A substitutional Sc impurity at the Hf site paired with a substitutional W impurity at the Hf site (Sc_Hf–W_Hf) in HZO (HfZrO4) in Pc (ordered phase of the alloy, minimum-energy defect configuration at each q) was studied in DFT-r2SCAN (remark: not checked against measurements), where its charge-state -1 relaxation volume, Fermi level pinned to the valence band edge equals -1.5 Å3 and its relaxation volume for q = -1, E_F at the CBM equals -3.6 Å3.
Within r2SCAN molecular dynamics, one impact of a neutral 25 eV Xe atom on monoclinic HfO2(-111) after fluorination to a coverage of 18.3 F/nm² (normal incidence, b(F) = 1.14 Å and b(Hf) = 1.30 Å, with F 1.0 Å above and Hf 0.5 Å below the top, T_s = 0 K, taken at maximum projectile force) (remark: one trajectory, not a mean) is found to have a F_projectile of 21.6 eV/Å, a r_NN(projectile–Hf) of 2.18 Å and a projectile depth below the topmost host atom (negative if above) of -1.04 Å.
GaN(0001) at 3 F per 4 top-layer Ga, in which 5.7 N atoms per nm² have each been replaced by 3 F (1.05 nm² supercell) was studied in r2SCAN+rVV10 (remark: a rebuilt layer, which a real surface needn't reach; from a provisional projection; the polar slab has an unscreened field), where its average ICOHP per intact back bond to F or N prior to modification, for surface Ga subsequently coordinated by 1 added F equals -5.64 eV and its mean back-bond ICOHP after the modification step for surface gallium bearing 1 added F (intact bonds to fluorine and nitrogen only) equals -6.04 eV.
The reaction Si-O + H2S → Si-SH + H-O of one molecule with one Si-O bond in HfSiO4 glass (one bond selected for low E_TS, r = 1.6 Å, CN(attacked Si) = 4 O, CN(leaving O) = 2 Si, θ(Si–O–Si) = 130°) was studied in PBE0-D3(BJ) on r2SCAN+rVV10 geometries (remark: a learned potential made the glass), where its calculated gamma-point energy gap of the simulation cell before exposure to the molecule equals 6.72 eV.
the aqueous half-reaction [Cu(NO3)3(H2O)2]⁻ + e⁻ ⇌ [Cu(NO3)3]²⁻ + 2 H2O (ligand, in any protonation state: nitrate) was studied in ωB97M-V/C-PCM//B3LYP-D4 with no outer waters and a literature proton hydration energy (remark: the same calculation in ωB97M-V/SMD missed its lab check), where its E°_red (vs. SHE) equals 0.46 V.
AlClF2* → AlF2* + Cl* on the Al-terminated NiAl(100) surface was studied in harmonic transition-state theory on optB88-vdW//rev-vdW-DF2 (remark: the same calculation in rev-vdW-DF2 missed its lab check on barriers), where its log10 k_f(200 °C) in s⁻¹ equals 10.2, its log10 k_f(300 °C) in s⁻¹ equals 10.8, its log10 k_f(400 °C) in s⁻¹ equals 11.1, its log10 k_b (s⁻¹ per site, unit coverages) at 300 °C equals 10.5 and its common logarithm of the reaction probability per molecule striking the surface from the gas at 300 °C equals 0.0.
one additional C atom incorporated in an amorphous Ru80P20 matrix (one supercell, lowest-energy site, neighbors Ru 1.94, Ru 1.98, Ru 2.05, Ru 2.10, Ru 2.15, Ru 2.37 Å) was studied in DFT-r2SCAN (remark: a learned potential made the glass), where its net Bader charge of the carbon atom equals -0.75 e, its approximate partial molar volume of carbon (per atom) equals 6.3 Å3 and its maximum host-atom displacement d_max (found for ruthenium) equals 0.51 Å.
Within HSE06 ΔSCF on r2SCAN geometries, a metal with a share of the trapped electrons at interstitial H (charge -1; with two electrons trapped on metals) in low-density amorphous structure of InGaZnO4 at 4.75 grams per cubic centimetre (remark: not checked against measurements; a learned potential made the glass; without the cell's charged background, about 0.2 eV higher per unit of positive charge; some sites may ionize in a larger cell; some sites include a lasting rearrangement of the glass; most sites are probably less stable than at charge +1) is found to have an average In 3d chemical shift at 33 indium sites from the mean indium binding energy in the defect-free film of -0.67 eV, a minimum In 3d core-level binding-energy shift over 33 In sites (relative to the In mean in the defect-free film) of -1.74 eV, a highest indium 3d binding-energy shift among the 33 sites occupied by indium, with that element's mean in the defect-free film taken as zero of -0.02 eV and an In 3d ⟨ΔE_b⟩ over the 18 sites with bonds to 3 O (zero at the mean In binding energy of the film without defects) of -0.64 eV.